DFT results

c-Si, interstitial sodium complexed with germanium on a lattice site (Na(i)–Ge(Si)), charge +1, atom: Na with 1 Ge at 2.51 Å and 9 Si at 2.51 to 2.79 Å, part of the defect
functional: HSE06 ΔSCF on r2SCAN geometries
remark: such values missed their lab check, which had only other elements; one k-point can split like atoms by about 0.3 eV
Na 1s BE shift referenced to the Na_i defect with charge +1: 0.02 eV